DFT results

r2SCAN+rVV10 predicts that the band of the Hf-N stretch of N bonded to two C and Hf (mixed with the rock of CH3 bonded to C; the highest in wavenumber of 3 such; one mode per cell) at the reacting site after the step O-H* + Hf(NEtMe)4 → O-Hf(NEtMe)3* + HNEtMe on α-cristobalite SiO2(101) surface with 4.9 single silanol groups per nm² (1.6 nm² supercell) (remark: the product may have lower forms) has a mean length of the stretching bonds of 2.028 Å, a Cartesian force constant between the bond's two atoms (along the bond) of 17.6 eV/Å² and a share of the named motion in the band of 31 %.

LAK on r2SCAN geometries predicts that a Ga atom (bonded to 4 O; 3.25 Å from the defect) at an O vacancy holding one H (charge +1; as H on metal; the missing O was bonded to 2 Ga and 1 Zn; nearest metals Zn at 1.9 Å, Ga at 2.0 Å, Ga at 2.4 Å, Zn at 3.2 Å and Ga at 3.3 Å) in amorphous Ga-Zn oxide (Ga:Zn = 1:2) (remark: such values missed their lab check; a learned potential made the glass) has a quadrupole coupling C_Q of ⁷¹Ga of -5.5 MHz.

HSE06 on r2SCAN geometries predicts that an O atom (bonded to 1 In and 2 Ga; 2.71 Å from the defect) at an O vacancy (charge +2; the missing O was bonded to 1 In, 2 Ga and 1 Zn; nearest metals In at 2.0 Å, Ga at 2.0 Å, Zn at 2.2 Å, Ga at 2.4 Å and Ga at 3.4 Å) in amorphous In-Ga-Zn-O (In:Ga:Zn = 2:3:1) (remark: such values missed their lab check; a learned potential made the glass; includes a lasting rearrangement of the glass) has a quadrupole coupling C_Q of ¹⁷O of 5.08 MHz.

DD-r2SCAN predicts that Hf on Si's site next to interstitial O in beta-Si3N4 (P63/m) (net spin 1 μB at charge -1 and 0 μB at charge -2, in a metastable form at charge -2) (remark: one charge is never the lowest (negative U); such values missed their lab check) has a relaxation energy (charge -1, from the geometry of charge -2) of 1.28 eV, a Huang Rhys factor (charge -1, from the geometry of charge -2) of 32, an effective phonon energy (charge -1, along the -1/-2 configuration coordinate) of 35 meV, a relaxation energy (charge -2, from the geometry of charge -1) of 1.62 eV, a Huang Rhys factor (charge -2, from the geometry of charge -1) of 42 and an effective phonon energy (charge -2, along the -1/-2 configuration coordinate) of 35 meV.